{"compound": "W(110) (clean surface)", "system": "reaction imidazole → N2C3H3* + H* (by N-H scission), A = 1.13 nm² per cell", "method": "rev-vdW-DF2//r2SCAN+rVV10", "remark": "not checked against measurements", "ΔEr for forming the adsorbed products from the non-interacting reactants, with the surface annealed [eV]": -2.73}
{"compound": "amorphous SiO2 with 4.1 OH per nm²", "system": "reaction C4H11O2Si* + H* → C4H10 + H2O2Si* at a full inhibitor layer of butyltrihydroxysilane (bound by Si(nBu)(OH)3 + H* → SiC4H11O2* + H2O; 2.8 per nm²), 1.45 nm² cell", "method": "ωB97M-V//r2SCAN+rVV10", "remark": "r2SCAN+rVV10 missed its lab check on layers' densities and losses; one patch of a glass that a learned potential made; the slab has a lower form", "E_rxn, adsorbed final state [eV]": -0.97, "ΔE_rxn (separated products) [eV]": -0.54, "by-product desorption energy [eV]": 0.43}
{"compound": "β-Si3N4(0001) with 6.0 OH and 6.0 NH per nm²", "system": "reaction Mo(cht)(CO)3 → Mo(cht)(CO)2* + CO (Mo(cht)(CO)3 = tricarbonyl(cycloheptatriene)molybdenum), 1.50 nm² cell", "method": "rev-vdW-DF2//r2SCAN+rVV10", "remark": "not checked against measurements; the slab has a lower form", "ΔEr for forming the adsorbed products from the non-interacting reactants [eV]": 0.58, "overall energy change of reaction from isolated reactants to isolated products [eV]": 0.74, "by-product desorption energy [eV]": 0.16}
{"compound": "the reaction Rh(EtCp)(chd)* + H* → Rh(chd)* + EtCpH* on Rh(111)", "system": "EtCpH: 1-ethylcyclopentadiene, chd: 1,3-cyclohexadiene", "method": "RPBE//rev-vdW-DF2", "remark": "this method puts whole depositions too far uphill", "reaction energy relative to isolated adsorbed species, without coadsorbate interactions [eV]": -1.10}
{"compound": "OH-terminated amorphous Al2O3 (7.2 OH nm⁻²)", "system": "reaction O-[C4H12NSi]* + MoF6 → O-MoF5* + [C4H12NSi]F at a full inhibitor layer of bis(dimethylamino)dimethylsilane (bound by SiMe2(NMe2)2 + H* → SiC4H12N* + C2H7N; 1.8 per nm²), A = 1.11 nm² per cell", "method": "HSE06-D3(BJ)//r2SCAN+rVV10", "remark": "not checked against measurements; one patch of a glass that a learned potential made; the slab has a lower form", "overall energy change of reaction from isolated reactants to isolated products [eV]": -0.71}
{"compound": "cyclo[C(CCH3)CHCHCHCH](a) → cyclo[C(CCH3)CCHCHCH](a) + H(a) step on a CoSi2(111) slab with Si termination", "method": "r2SCAN+rVV10//rev-vdW-DF2", "remark": "not checked against measurements", "reaction energy relative to isolated adsorbed species, without coadsorbate interactions [eV]": -0.07}
{"compound": "Ge-terminated Si(001)-(2×1), clean apart from the reaction site, with Ge as the top atomic layer", "system": "reaction H* + H* → H2(g) (recombinative desorption) at neighbouring atoms of two dimers in one row (Ge-H and Ge-H), A = 2.36 nm² per surface cell", "method": "rev-vdW-DF2//r2SCAN+rVV10", "remark": "not checked against measurements; a state with two lone dangling bonds may have a lower, spin-polarized form", "reaction energy ΔEr to the isolated products [eV]": 0.49, "reaction energy with products still adsorbed [eV]": 0.42, "product desorption energy [eV]": 0.07}
{"compound": "ring opening of adsorbed cyclo[C(CC)CCHCHCH] to adsorbed CCHCHCHCCC on the mixed Al/Ni-terminated NiAl(110) surface", "method": "r2SCAN+rVV10//rev-vdW-DF2", "remark": "not checked against measurements", "reaction energy relative to isolated adsorbed species, without coadsorbate interactions [eV]": 0.58}
{"compound": "the reaction Mo(NH2)Cl3* → MoCl3* + NH2* on Mo/N-terminated β-Mo2N(001)", "method": "optB88-vdW//rev-vdW-DF2", "remark": "this method puts whole depositions too far uphill", "reaction energy relative to isolated adsorbed species, without coadsorbate interactions [eV]": 0.63}
{"compound": "reaction Al(CH3CH(CH3)O)(CH3)* → Al(CH3CH(CH3)O)* + CH3* on Al-terminated γ-TiAl(110)", "method": "RPBE//rev-vdW-DF2", "remark": "this method puts whole depositions too far uphill", "reaction energy relative to isolated adsorbed species, without coadsorbate interactions [eV]": 0.67}
{"compound": "organosilicate glass (SiCOH) with 25% of its bridges as Si-CH2-Si (Si32C16O48H32 model)", "system": "reaction Si-O + NH3 → Si-NH2 + H-O of one molecule with one Si-O bond, single reaction site picked for a low TS: breaking bond 1.62 Å, first shell of attacked Si 4 O, first shell of leaving O 2 Si, angle at leaving atom 135°", "method": "rev-vdW-DF2 on r2SCAN+rVV10 geometries", "remark": "the same calculation in r2SCAN+rVV10 missed its lab check on reaction energies; the glass is a bond-switching model", "product-state energy with the free molecule plus empty glass as the zero of energy (negative = more stable) [eV]": 0.33}
{"compound": "a-MoO3 with 4.1 OH/nm² (Mo native oxide model)", "system": "reaction Hf(NO3)4 → Hf(NO3)3* + NO3*, A = 1.46 nm² per cell", "method": "rev-vdW-DF2//r2SCAN+rVV10", "remark": "not checked against measurements; one patch of a glass that a learned potential made", "ΔEr for forming the adsorbed products from the non-interacting reactants [eV]": 0.32}
{"compound": "the reaction Ni(NO)* → Ni* + NO* on Ni-terminated δ-Ni2Si(100) (axes b < a < c)", "method": "rev-vdW-DF2", "remark": "this method puts whole depositions too far uphill", "reaction energy relative to isolated adsorbed species, without coadsorbate interactions [eV]": 0.09}
{"compound": "AlN(0001), with three F for every four top Al atoms", "system": "etch step *AlF + *N + HF(g) + H2O(g) → *AlF-F + *N-H + H2O(g) (HF splitting its H-F bond over AlF and N, with H2O as the proton's relay), site with four N–Al bonds (1.91, 1.93, 1.94, 1.95 Å) on one N in the starting structure, 1.00 nm² per cell", "method": "r2SCAN+rVV10", "remark": "not checked against measurements; other bonds change too; the polar slab has an unscreened field", "reaction energy ΔE at the most favourable site found (isolated reactants to isolated products) [eV]": -1.15}
{"compound": "the reaction Ru(acac)2* + O* → Ru(acac)* + CH3C(O)2CHC(CH3)O* on Ru(0001)", "system": "acac: acetylacetonate", "method": "r2SCAN+rVV10//rev-vdW-DF2", "remark": "this method puts whole depositions too far uphill", "reaction energy relative to isolated adsorbed species, without coadsorbate interactions [eV]": 1.56}
{"compound": "the reaction HCl* → Cl* + H* on Co(0001)", "method": "optB88-vdW//rev-vdW-DF2", "remark": "not checked against measurements", "reaction energy relative to isolated adsorbed species, without coadsorbate interactions [eV]": -1.77}